Simulation summary

We ran rev-vdW-DF2 on an ultrathin sheet of ordered W0.4Mo0.6S0.8Se1.2 in Cm (2 layers) (remark: doubtful) and found that its EA is 4.06 eV.